DFT results

When Nb5Se4 (I4/m) is calculated with DFT (r2SCAN), the elastic tensor component C11 is 173 GPa, the elastic tensor component C12 is 117 GPa, the elastic tensor component C13 is 77.9 GPa, the elastic tensor component C33 is 209 GPa, the elastic tensor component C44 is 74.9 GPa and the elastic tensor component C66 is 67.1 GPa.